{"compound": "NiSeO2", "space_group": "P1", "method": "r²SCAN+U", "mean Bader charge (Ni) [e]": 1.17, "mean Bader charge (Se) [e]": 1.09, "mean Bader charge (O) [e]": -1.13}
{"compound": "K2NaO(NO2)", "space_group": "I4cm", "method": "r2SCAN", "mean Bader charge (K) [e]": 0.82, "mean Bader charge (Na) [e]": 0.85, "mean Bader charge (N) [e]": 0.42, "mean Bader charge (O) [e]": -0.97}
{"compound": "Pr2Ti2O5S2", "space_group": "I4/mmm", "method": "r2SCAN", "mean Bader charge (Pr) [e]": 2.07, "mean Bader charge (Ti) [e]": 2.32, "mean Bader charge (O) [e]": -1.24, "mean Bader charge (S) [e]": -1.30}
{"compound": "Rb2PbZnI6", "space_group": "R3", "method": "r²SCAN+rVV10", "mean Bader charge (Rb) [e]": 0.85, "mean Bader charge (Pb) [e]": 0.95, "mean Bader charge (Zn) [e]": 0.82, "mean Bader charge (I) [e]": -0.58}